Simulation summary

- PtPd₂Ni₅Si₈ in Pm, monoclinic, (100) biaxial strain, ε = -4.5%: GGA-PBEsol first-shell Pt bond distance (max.) 2.880 angstrom, out-of-plane strain ε⊥ for the (100) orientation 5.364 %
- LaZn₂Pt₃ in Cmmm, orthorhombic: GGA-PBEsol first-shell Pt bond distance (max.) 3.350 angstrom
- MnP-type PtSi, (001) biaxial strain, ε = +1%: GGA-PBEsol first-shell Pt bond distance (max.) 2.901 angstrom, out-of-plane strain ε⊥ for the (001) orientation -0.933 %
- Sc₂Pt₃Si₂ in Pbam, orthorhombic, (010) biaxial strain, ε = +0.75%: GGA-PBE first-shell Pt bond distance (max.) 2.556 angstrom, out-of-plane strain ε⊥ for the (010) orientation -0.499 %
- ordered PtGe₀.₅Si₀.₅ in Pmc2₁, orthorhombic, (001) biaxial strain, ε = +1.5%: r²SCAN first-shell Pt bond distance (max.) 3.017 angstrom, out-of-plane strain ε⊥ for the (001) orientation -1.568 %